According to DFT (r2SCAN), Cu6TiVSe8 [F-43m, No. 216] has a magnetic moment per atom of 0.00 μB per atom.
At the DFT (r2SCAN) level, the (11-23) face of LaMg2Ni9 [R-3m, No. 166] shows a surface energy σ of 1.85 J/m².
At the DFT (r2SCAN) level, Hf6NiSb2 [P-62m, No. 189] shows an E_f of -0.55 eV atom⁻¹.
According to r2SCAN, from the Fermi surface, LaFe3Al2 [Cmmm] has an average Drude plasma frequency of 4.06 eV.
At the DFT (r2SCAN) level, Pd5HgSe [P4/mmm, No. 123] shows a cell volume per atom of 16.6 Å³/atom.
According to DFT (r2SCAN), Nb4SiTe4 [Pbam, No. 55] has a cell volume per atom of 28.0 Å³/atom.
According to DFT (r2SCAN), LaAlGe2O7 [P21/c, No. 14] has a D_calc of 5.12 g cm⁻³, a decomposition energy (negative if stable) of 2 meV/atom and an atomization energy per atom of 5.86 eV atom⁻¹.
At the r2SCAN+rVV10 level, CsYHgTe3 [Cmcm] shows a D_calc of 6.06 g cm⁻³, a decomposition energy (negative if stable) of -25 meV/atom and an atomization energy per atom of 3.41 eV atom⁻¹.
At the PBE0 level, Ca7ZnF16 [Fm-3m] (no spin) shows a cell volume per atom of 13.2 Å³/atom.
At the DFT (r2SCAN) level, TaRu4Zn3 [P4/mmm, No. 123] (no spin) shows a D_calc of 11.68 g cm⁻³, an atomization energy per atom of 4.84 eV atom⁻¹ and a N(EF) of 1.013 per eV per atom.
At the hybrid DFT (HSE06) level, LiHgAsO4 [Cmcm, No. 63] shows a theoretical lowest direct bandgap of 2.75 eV.
According to DFT (r2SCAN), C15 HfCr2 has a shear modulus μ of 68 GPa and a Young's modulus of 150 GPa.
According to r2SCANh, Cu8TlAl27As18Se18 [Pm, No. 6] (no spin) has a cell volume per atom of 22.5 Å³/atom.
According to r2SCAN+D4, Bi2Se [P-3m1, No. 164] has a bulk elastic modulus of 34 GPa.
At the r2SCAN+U level, AlV3O9 [C2/c] shows a shear modulus μ of 35 GPa and a Young's modulus of 85 GPa.
At the DFT (r2SCAN) level, Ca47VSn16O16 [I4/mmm, No. 139] (remark: the magnetic order is undecided) shows a highest magnetic moment on any atom of 2.36 μB, a magnetisation μ0M of 0.00 T and an energy gain of the FM state over the most stable alternative spin configuration of -1 meV per magnetic atom.